Simulation summary

Crystal  Space group  Case  Functional  Remark  Result
Zn$_{2}$SrGe$_{2}$(100) slab  P4/nmm, #129  6.5-Å-thick slab  r²SCAN  doubtful  density of states within about 0.2 eV of the Fermi energy 0.414 states/eV per atom
In$_{3}$Sr$_{9}$O$_{2}$  P$\bar{3}$m1, #164  neutral In self-interstitial, vs. pure elements, 28 atoms/cell  GGA-PBEsol  -  energy of formation 2.43 eV
MnMoTa$_{2}$(110) slab  P4/mmm, #123  8.8-Å-thick slab  r²SCAN  -  vacuum work function 4.63 eV
Ru2Co3Ni5Ag6  P1  -  r²SCAN  doubtful  E$_{form}$ 0.32 eV per atom